First-principles data

amorphous In-Zn-O with In:Zn = 2:1, O atom (neighbours Zn at 1.97 Å (which has 4 O), In at 2.02 Å (5 O), Zn at 2.04 Å (5 O); 3.74 Å from the defect) at an O vacancy (charge 0; the missing O was bonded to 1 In and 3 Zn; nearest metals Zn at 1.9 Å, In at 2.2 Å, Zn at 2.3 Å, Zn at 2.3 Å and In at 3.3 Å) by HSE06 ΔSCF on r²SCAN geometries (remark: not checked against measurements; a learned potential made the glass; includes a lasting rearrangement of the glass) -> oxygen 1s core-level binding energy minus its mean value in the film without defects -0.19 eV
WO$_2$(C$_2$H$_5$)Cl(a) → WO$_2$Cl(a) + C$_2$H$_5$(a) on the tungsten (110) surface by rev-vdW-DF2 (remark: this method puts whole depositions too far uphill) -> reaction energy with each species adsorbed separately -0.52 eV
hexagonal Ti$_3$SiC$_2$ (P6$_3$/mmc, no. 194), point defect Fe$_\text{Si}$ by DFT (r2SCAN) (remark: not checked against measurements) -> heat of solution of iron (references: bulk Fe and bulk Si) 1.41 eV
cubic MgO (Fm$\bar{3}$m, no. 225), Li$_\text{Mg}$–Li$_\text{Mg}$, charge 0, spin 1, about D2h symmetry, nucleus: O with 4 Mg at 2.09 to 2.12 Å and 2 Li at 2.38 to 2.39 Å, with the most spin, mean of 2 alike by r²SCAN on HSE06 geometries (remark: HSE06, which gave the structure, may spread the hole too far; in a test radical the isotropic part was over 25% off the all-electron value) -> isotropic part of the ¹⁷O hyperfine tensor -33.2 MHz, ¹⁷O anisotropic HFCC A$_{aniso}$ (A∥ = A$_{iso}$ + 2A_aniso) -44.2 MHz
θ-Al$_2$O$_3$ (C2/m, no. 12), H$_\text{i}$–Hf$_\text{Al}$, charge -1, spin 1/2, on the Al site with 6 O at a mean 1.93 Å, about Cs symmetry, nucleus: Al with 6 O at 1.86 to 2.06 Å, 3.13 Å from the atom with the most spin, mean of 2 alike by DD-PBE0 on HSE06 geometries -> e²qQ/h of ²⁷Al 5.19 MHz, spin density integrated over the atom's Voronoi cell 0.004 electrons
adsorbate-free bixbyite In$_2$O$_3$(111), etch step *InCl + HCl(g) → *InCl-Cl + H (on 1 O) (HCl splitting its H-Cl bond; once the site has reacted with 1 HCl), 1.78 nm² cell by rev-vdW-DF2//r²SCAN+rVV10 (remark: not checked against measurements) -> energy change on adsorption of the intact reactant (negative if bound) -0.31 eV
clean Al(100) surface after uptake of 12.6 Br atoms/nm², reaction 1/2 Br2(g) → Br(surface), 1.27 nm² cell by r²SCAN+rVV10 (remark: this method missed its lab check; a rebuilt layer, which a real surface needn't reach) -> cumulative average reaction energy up to this coverage, starting from zero -1.95 eV, mean reaction energy between 9.4 nm⁻² and this coverage -1.84 eV
the reaction CH3CH2CH2* → CH3CH2CH* + H* on Al/Cu-terminated η2-CuAl(001) (axes b < c < a) by harmonic transition-state theory on optB88-vdW//rev-vdW-DF2 (remark: the same calculation in rev-vdW-DF2 missed its lab check on barriers; the barrier may be too low, as DFT didn't follow the whole path) -> log10 of the rate constant of the forward reaction in s⁻¹ at 200 °C -5.9, log10 of the rate constant of the forward reaction in s⁻¹ at 300 °C -2.6, log10 of the rate constant of the forward reaction in s⁻¹ at 400 °C -0.3, log10 k$_b$ (s⁻¹ per site, unit coverages) at 300 °C 0.4
amorphous Ga-Zn-O with Ga:Zn = 2:1, O atom (bonded to 2 Ga and 2 Zn; to 2 Ga and 1 Zn without the defect; 3.01 Å from the defect) at an O vacancy (charge 0; the missing O was bonded to 2 Ga and 1 Zn; nearest metals Ga at 1.6 Å, Zn at 1.8 Å, Ga at 2.3 Å, Ga at 2.5 Å and Zn at 3.4 Å) by DFT (r2SCAN) (remark: such values missed their lab check; a learned potential made the glass) -> ¹⁷O QCC (C_Q) -2.58 MHz, electric field gradient asymmetry parameter 0.61
first transition state in the aqueous cleavage of the Si-N bond of Si(OSiH3)2(NH2)-NHSiH3 (a cluster model of silicon oxynitride) by OH⁻ with N(CH3)4⁺, 3 further explicit waters, etchant at 1 mol/L, its parts already together, associative path; at this point: Si-O forms by B3LYP-D4/C-PCM -> Si(central)–N(leaving) bond length 1.710 Å, magnitude of the imaginary vibrational frequency 88 cm^-1, d(Si–O) of the forming bond 2.672 Å, ∠(forming bond, bond to LG) 75 °
interstitial hydrogen in amorphous indium tin zinc oxide (In:Sn:Zn = 4:1:1), charge -1, as a hydroxyl whose O is bonded to In at 2.05 Å, In at 2.15 Å, In at 2.63 Å, with the next O 1.61 Å from H by DFT (r2SCAN) (remark: a learned potential made the glass; this method's wavenumbers just missed their lab check) -> harmonic vibrational frequency of the O-H stretch 3312 cm^-1, O–H bond length 0.978 Å, q$_{Bader}$(H) 0.60 e
HF-treated Si(111) (starting termination of one H per top Si, uptake of 3.5 HF per nm²), recoil ejection of F from the surface, kick along the outward normal to the F atom, which has 1 F-Si bond to the surface and lies 0.28 Å below the highest atom, 1.15 nm² cell at 0 K by RPBE on r²SCAN geometries (remark: the same calculation in r2SCAN missed its lab check on differences between elements' cohesive energies) -> vertical dissociation energy for removing a neutral fluorine atom at fixed geometry 6.43 eV
diamond-cubic Ge, V$_\text{Ge}$–V$_\text{Ge}$, in its lowest form at each charge by HSEsol (remark: the spin is unsure) -> ε(-2/-3) − E$_v$ 0.62 eV, ∂(ε(-2/-3) − E$_{VBM}$)/∂P 9 meV/GPa, d[E$_C$ − ε(-2/-3)]/dP 39 meV/GPa
4H-SiC (P63mc), Cl on C's site next to a vacancy of Si, on the hexagonal site of C and the quasi-cubic site of Si, net spin 2 μB at charge +1 and 1 μB at charge 0 by DD-r²SCAN (remark: the spin is unsure) -> generalised configuration coordinate offset ΔQ between the +1 and 0 charge states 0.81 amu^½ Å, largest single-atom relaxation between charge states +1 and 0 0.07 Å
β-Si$_3$N$_4$(0001) (NH$_2$: 6.0 nm⁻², NH: 6.0 nm⁻²), band of the bend of NH bonded to two Si (mixed with the antisymmetric Si-N stretch of NH bonded to two Si; the 2nd highest in wavenumber of 3 such; one mode per cell) at the reacting site after the step N-H* + B2H6 → N-B2H5* + H2, 1.5 nm² cell by r²SCAN+rVV10 (remark: the product may have lower forms) -> relative weight of the specified vibration in the band 75 %
Ru(0001) with one hcp-bound O atom per four top-layer Ru atoms (2×2 periodicity), C atom (in C2H6N; bonded to 3 H and N; C-N 1.47 Å) of the adsorbed product of the step Ti(NMe2)4 → Ti(NMe2)3* + NMe2*, coverage 0.99 per nm² by r²SCAN ΔSCF on r²SCAN+rVV10 geometries (remark: not checked against measurements; the product may have lower forms) -> core-level C 1s binding-energy shift (relative to C bonded to 3 H and N in gaseous Ti(NMe2)4, a mean over 8 such atoms, after adding the adsorbate-free surface's work function) -0.33 eV, initial-state part of the C 1s shift (relative to C bonded to 3 H and N in gaseous Ti(NMe2)4, a mean over 8 such atoms, after adding the adsorbate-free surface's work function) 2.00 eV, final-state (screening) part of the C 1s shift (relative to C bonded to 3 H and N in gaseous Ti(NMe2)4, a mean over 8 such atoms, after adding the adsorbate-free surface's work function) -2.33 eV
bare Pt(111), surface Pt atom (bonded to H and 9 Pt, and to Si of the adsorbate; 0.1 Å above the adsorbate-free surface's top heavy atom; one of 3 alike) beside reacted Si2H6 (split into 2 × SiH (on Pt) and 4 × H (on Pt)), coverage 0.94 per nm² by r²SCAN ΔSCF on r²SCAN+rVV10 geometries (remark: its lab check passed, but had no case like this; other products may be lower) -> E$_B$(Pt 4f7/2) (E$_F$ = 0, calibrated to one experimental line) 71.70 eV, ΔBE(Pt 4f7/2) vs. the substrate peak 0.64 eV, Pt 4f7/2 initial-state shift vs. the substrate line 0.16 eV, Pt 4f7/2 final-state shift vs. the substrate line 0.48 eV
cubic InAl$_3$As$_4$ (P$\bar{4}$3m, no. 215), point defect Hf$_\text{In}$, an ordered alloy by DFT (r2SCAN) -> number of unpaired electrons in the +1 charge state 0.0, number of unpaired electrons in the 0 charge state 1
amorphous In-Ga oxide (In:Ga = 1:2), O atom (bonded to 1 In and 3 Ga; 2.83 Å from the defect) at an O vacancy holding one H (charge +1; as H on metal; the missing O was bonded to 2 In and 1 Ga; nearest metals Ga at 1.9 Å, In at 2.7 Å, Ga at 3.0 Å, Ga at 3.2 Å and In at 3.2 Å) by HSE06 on r²SCAN geometries (remark: such values missed their lab check; a learned potential made the glass) -> ¹⁷O QCC (C_Q) -2.19 MHz
zinc-blende ZnS (F$\bar{4}$3m, no. 216), V$_\text{S}$–Al$_\text{Zn}$, in its lowest form at each charge by DFT (r2SCAN) (remark: the pair may not be bound; not checked against measurements) -> lowest principal value of the elastic dipole tensor for q = +3, E$_F$ = E$_{VBM}$ (positive = expansive) 13.9 eV, second-largest principal value of the elastic dipole tensor P$_{ij}$ at q = +3 with the Fermi level at the valence band edge (positive sign for expansion) 13.9 eV, most positive principal value of the elastic dipole tensor for charge state +3, Fermi level pinned at the VBM (positive for an expansive defect) 15.7 eV
rhombohedral ZnInGaO$_4$ (R3m, no. 160), point defect Sb$_\text{In}$, ordered model, charge +2, no free-carrier scattering, 1e20 defects/cm³ by PBEsol (partly with r²SCAN force constants) + T-matrix and Boltzmann transport (remark: the same calculation in r2SCAN missed its lab check on dopants that give free carriers; the defect's scattering is probably a little low; the real, disordered material conducts heat much less well) -> κ$_L$ ∥ c at 300 K 15.5 W m⁻¹ K⁻¹
CO-precovered Mo(110) (10.7 CO per nm²) with adsorbed (CH$_3$)$_3$CNH$_2$, 1.12 nm² cell by r²SCAN+rVV10//rev-vdW-DF2 (remark: the same calculation in rev-vdW-DF2 missed its lab check on clean surfaces; it binds differently on the clean surface) -> adsorption energy relative to that on the clean surface (positive = destabilized) 1.09 eV
α-GaN, point defect Cr$_\text{Ga}$, charge -1, spin 2, about C3v symmetry, nucleus: Ga with 4 N at 1.89 to 1.96 Å, 3.2 Å from the atom with the most spin, mean of 6 alike by PBEsol on HSE06 geometries -> nuclear quadrupole coupling constant (NQCC) of gallium-69 -12.6 MHz, spin density integrated over the atom's Voronoi cell 0.022 electrons
V_O defect in amorphous Ga-Zn oxide, Ga/Zn = 5/1, 174-atom sample no. 4 by HSE06 (relaxed in HSE06) (remark: a learned potential made the glass; not checked against measurements; the RPA puts such levels lower in energy) -> energy of the conduction band minimum relative to the (+2/0) transition level, between each charge state's most favourable site 0.59 eV
the product complex of the gas-phase ligand exchange In(CH3)3 + Al(N(CH3)2)3 → In(N(CH3)2)(CH3)2 + Al(N(CH3)2)2(CH3), singlet by ωB97X-D3(BJ) -> indium–carbon distance for the bond that the reaction cleaves 4.58 Å, Mayer bond order of the reaction's scissile In–C bond 0.00, aluminum–nitrogen distance for the bond that the reaction cleaves 1.95 Å, Mayer bond order of the reaction's scissile Al–N bond 0.71, In–N distance (bond formed in the reaction) 2.23 Å, Mayer bond order (MBO) of the In–N bond created during the reaction 0.37
EtSH adsorbed on bare IrO2(110), coverage 0.83 per nm², intact by r²SCAN+rVV10 (remark: the thin slab distorts; at best metastable, as a reacted form is lower in r2SCAN+rVV10) -> distortion energy of the surface on adsorption 0.27 eV, adsorbate deformation energy 0.33 eV, adsorbate-slab interaction energy, excluding deformation energies -3.67 eV, E$_{ads}$,nl (nonlocal dispersion part of the adsorption energy) -0.48 eV
bare CoSi2(111), ending in a Si-Co-Si trilayer, I atom (bonded to Si and Co of the surface; one of 2 alike) of reacted SiI4 (split into I2Si (on Co and Si) and 2 × I (on Co and Si)), coverage 0.91 per nm² by PBEsol ΔSCF on r²SCAN+rVV10 geometries (remark: its lab check passed, but had no case like this; other products may be lower) -> E$_B$(I 3d5/2) (E$_F$ = 0, calibrated to one experimental line) 619.59 eV
dissociation step H$_2$(a) → 2 H(a) on Rh(211) bearing an adlayer of 2.2 EtCp per square nanometre, 1.78 nm² cell by harmonic transition-state theory on r²SCAN+rVV10//rev-vdW-DF2 (remark: the same calculation in rev-vdW-DF2 missed its lab check on clean surfaces' barriers; the layer rearranges into a higher form than its reference, and a lower one may exist; the search may have missed a lower arrangement of the layer; the slab's lower magnetic state isn't used) -> log10 k$_b$ (s⁻¹ per site, unit coverages) at 300 °C 5.0, log₁₀ of the reaction probability per gas-surface collision at 300 °C, without blocking by the layer -0.2
outward Cl diffusion at Si-terminated C54 TiSi$_2$(111), axes a < b < c, 1.5 Cl atoms/nm², from its most stable site 2.15 to 4.3 Å deep to that on the surface by RPBE on rescaled rev-vdW-DF2 geometries (remark: not checked against measurements; the clean surface is partly reconstructed; metastable, as a structure with a displaced host atom lies over 1 eV lower; the saddle leads to a state with a displaced host atom; not the effective barrier, as the route passes a lower minimum that would trap the atom) -> transition-state energy relative to the initial state, excluding zero-point energy 0.07 eV
aminated monoclinic HfO2(001), with 3.8 bridging NH2 and 3.8 bridging OH per nm², then modified (added HF: 5.7 per nm²), recoil ejection of NH3 from the surface, kick along the outward normal to the group NH3 as a whole, which has no covalent bonds to the surface and whose N lies 0.73 Å below the highest atom, 1.06 nm² cell at 0 K, one trajectory after a recoil of 0.6074 eV by r²SCAN molecular dynamics -> maximum retarding force on the recoiling NH$_3$ fragment 0.39 eV/Å, upward displacement of the NH$_3$ at maximum restoring force 0.59 Å, ejection angle from the surface normal as the NH$_3$ clears the surface 14 °, parallel kinetic energy E$_∥$ of NH$_3$ on clearing the surface 0.01 eV, internal kinetic energy of NH$_3$ at the moment of escape 0.01 eV, kinetic energy E$_k$ of the slab as the NH$_3$ comes free of the surface 0.02 eV
α-quartz SiO$_2$, Cu$_\text{i}$–Ga$_\text{Si}$, charge +1, spin 1/2, about C1 symmetry, nucleus: Ga with 4 O at 1.74 to 1.91 Å, part of the defect, 2.8 Å from the atom with the most spin by DD-PBE0 on HSE06 geometries -> spin density integrated over the atom's Voronoi cell -0.001 electrons
Zn_2/θ-TaN(0001)-Ta (clean surface, Ta-terminated), unreacted with the surface by RPBE (remark: the same calculation in r2SCAN+rVV10 missed its lab check) -> flat-lying to heaped or upright conversion energy 0.94 eV